r²SCAN run on In-Ga-O in the amorphous phase (In:Ga at. ratio 1:1), In atom (bonded to 5 O; 3.34 Å from the defect) at an O vacancy holding two H (charge 0; as two H on metals; the missing O was bonded to 2 In and 1 Ga; nearest metals Ga at 1.7 Å, In at 2.2 Å, In at 2.2 Å, In at 3.6 Å and Ga at 3.7 Å) (remark: such values missed their lab check, which had only other elements; a learned potential made the glass) finished: nuclear quadrupole interaction constant C_Q(¹¹⁵In) = 157 MHz, EFG tensor asymmetry = 0.75
r²SCAN run on non-crystalline In–Ga–Zn oxide with [In]:[Ga]:[Zn] = 3:2:1, In atom (bonded to 6 O; 2.85 Å from the defect) at an O vacancy (charge +2; the missing O was bonded to 1 In and 2 Ga; nearest metals In at 2.3 Å, Ga at 2.3 Å, Ga at 2.4 Å, In at 2.9 Å and In at 3.4 Å) (remark: such values missed their lab check, which had only other elements; a learned potential made the glass; includes a lasting rearrangement of the glass) finished: nuclear quadrupole interaction constant C_Q(¹¹⁵In) = -212 MHz, EFG tensor asymmetry = 0.33
HSE06 on r²SCAN geometries run on In-Ga-O in the amorphous phase (In:Ga at. ratio 1:5), In atom (bonded to 5 O; 3.20 Å from the defect) at interstitial H (charge -1; as H on metal; nearest metals In at 1.8 Å, In at 2.0 Å, Ga at 2.8 Å, Ga at 2.8 Å and In at 3.2 Å) (remark: such values missed their lab check, which had only other elements; a learned potential made the glass; usually not the lowest form at this charge; includes a lasting rearrangement of the glass) finished: nuclear quadrupole interaction constant C_Q(¹¹⁵In) = -278 MHz
HSE06 on r²SCAN geometries run on In-Ga-O in the amorphous phase (In:Ga at. ratio 2:1), In atom (bonded to 4 O; to 5 O without the defect; 2.23 Å from the defect) at an O vacancy with one H 4.3 Å away (charge -1; as H on metal; the missing O was bonded to 2 In and 1 Ga; the metals nearest to the vacant site are In at 1.8 Å, In at 2.0 Å, In at 2.2 Å, In at 2.3 Å and In at 3.8 Å) (remark: such values missed their lab check, which had only other elements; a learned potential made the glass; it may ionize in a larger cell; metals trap two of the electrons, and in HSE06 such forms are almost never as stable as charge +1) finished: nuclear quadrupole interaction constant C_Q(¹¹⁵In) = 250 MHz
LAK on r²SCAN geometries run on amorphous In-Ga-Zn oxide (In:Ga:Zn = 10:1:1), In atom (neighbours O at 2.05, 2.09, 2.14, 2.18, 2.23 and 2.26 Å; nearest metal In at 3.06 Å; 2.78 Å from the defect) at interstitial H (charge +1; as a hydroxyl; nearest metals Zn at 2.5 Å, In at 2.7 Å, In at 2.8 Å, In at 2.8 Å and In at 3.4 Å) (remark: such values missed their lab check, which had only other elements; a learned potential made the glass) finished: nuclear quadrupole interaction constant C_Q(¹¹⁵In) = 223 MHz, EFG tensor asymmetry = 0.44
r²SCAN run on amorphous In-Zn oxide (In:Zn = 5:1), In atom (bonded to 6 O; 3.99 Å from the defect) at an O vacancy holding one H (charge -1; as H on metal; the missing O was bonded to 4 In; nearest metals In at 1.9 Å, In at 2.0 Å, In at 2.3 Å, In at 2.9 Å and Zn at 3.7 Å) (remark: such values missed their lab check, which had only other elements; a learned potential made the glass; it may ionize in a larger cell; metals trap two of the electrons, and in HSE06 such forms are almost never as stable as charge +1) finished: nuclear quadrupole interaction constant C_Q(¹¹⁵In) = 111 MHz, EFG tensor asymmetry = 0.44
HSE06 on r²SCAN geometries run on In-Zn-O in the amorphous phase (In:Zn at. ratio 1:1), In atom (bonded to 5 O; to 6 O without the defect; 2.52 Å from the defect) at an O vacancy (charge +2; the missing O was bonded to 4 In; nearest metals In at 2.3 Å, In at 2.5 Å, In at 2.7 Å, In at 2.8 Å and Zn at 3.1 Å) (remark: such values missed their lab check, which had only other elements; a learned potential made the glass; includes a lasting rearrangement of the glass; the sign means little, as η is near 1) finished: nuclear quadrupole interaction constant C_Q(¹¹⁵In) = -192 MHz
r²SCAN with semicore states run on non-crystalline In–Ga–Zn oxide with [In]:[Ga]:[Zn] = 4:1:1, In atom (bonded to 6 O at 2.06 to 2.36 Å), sample 6, generated by quenching, no defect introduced (remark: such values missed their lab check, which had only other elements; a learned potential made the glass) finished: nuclear quadrupole interaction constant C_Q(¹¹⁵In) = 101 MHz
r²SCAN with semicore states run on non-crystalline In–Ga–Zn oxide with [In]:[Ga]:[Zn] = 2:3:1, In atom (bonded to 5 O at 2.10 to 2.16 Å), sample 6, generated by quenching, no defect introduced (remark: such values missed their lab check, which had only other elements; a learned potential made the glass) finished: nuclear quadrupole interaction constant C_Q(¹¹⁵In) = 128 MHz
HSE06 on r²SCAN geometries run on non-crystalline In–Ga–Zn oxide with [In]:[Ga]:[Zn] = 3:1:2, In atom (bonded to 6 O; to 7 O without the defect; 2.93 Å from the defect) at interstitial H (charge +1; as a hydroxyl; nearest metals Ga at 2.3 Å, In at 2.7 Å, In at 2.7 Å, In at 2.9 Å and In at 2.9 Å) (remark: such values missed their lab check, which had only other elements; a learned potential made the glass; includes a lasting rearrangement of the glass) finished: nuclear quadrupole interaction constant C_Q(¹¹⁵In) = -196 MHz
LAK on r²SCAN geometries run on non-crystalline In–Ga–Zn oxide with [In]:[Ga]:[Zn] = 3:1:1, In atom (bonded to 5 O; 2.72 Å from the defect) at interstitial H (charge +1; as a hydroxyl; nearest metals Ga at 2.4 Å, In at 2.6 Å, In at 2.7 Å, Zn at 2.8 Å and In at 3.0 Å) (remark: such values missed their lab check, which had only other elements; a learned potential made the glass) finished: nuclear quadrupole interaction constant C_Q(¹¹⁵In) = -149 MHz
HSE06 on r²SCAN geometries run on In-Zn-O in the amorphous phase (In:Zn at. ratio 1:2), In atom (bonded to 5 O and 1 H; to 5 O without the defect; 1.82 Å from the defect) at interstitial H (charge -1; as H on metal; nearest metals Zn at 1.6 Å, In at 1.8 Å, Zn at 2.4 Å, Zn at 2.9 Å and Zn at 3.1 Å) (remark: such values missed their lab check, which had only other elements; a learned potential made the glass; usually not the lowest form at this charge) finished: nuclear quadrupole interaction constant C_Q(¹¹⁵In) = -295 MHz